At the DFT (r2SCAN) level, a vacancy on O's site in rutile SnO2 [P42/mnm] (neutral) (remark: a lower structure may have been missed; this charge state may not be the stable one) shows a vacancy–Sn distance (3 nearest Sn atoms) of 2.02 Å and a d(vacancy–O) for the closest O of 2.63 Å.